freestanding (10-10)-oriented film of wurtzite ZnO (P63mc, 6 cation layers thick), 1 Ca_Zn in a bare 2×1 cell of 34 Å², dopants in the first subsurface cation layer by PBEsol on r²SCAN+rVV10 geometries (remark: the same calculation in r2SCAN+rVV10 missed its lab check) → E(Ca at site) − E(Ca at mid-film), negative if favorable 0.009 eV per Ca
a free-standing (101) film of 6 cation layers cut from anatase (I41/amd) TiO2, 2×1 cell, bare, doped with 1 Ca for Ti and 1 O vacancy per 39 Å² cell, dopants in the outermost cation layer by LDA on r²SCAN+rVV10 geometries (remark: the same calculation in r2SCAN+rVV10 missed its lab check) → E(Ca at site) − E(Ca at mid-film), negative if favorable -1.140 eV per Ca
M-phase (P21/c) HfO2 (001) film with 6 layers of metal ions and vacuum on both sides, 2x1 cell, bare film, Ca-doped at 1 Hf sites with 1 O vacancy, cell area 53 Å², dopants in the 2nd cation layer by PBEsol on r²SCAN+rVV10 geometries (remark: the same calculation in r2SCAN+rVV10 missed its lab check; includes a lasting rearrangement of the host; includes a move of the O vacancy to the surface) → E(Ca at site) − E(Ca at mid-film), negative if favorable -0.871 eV per Ca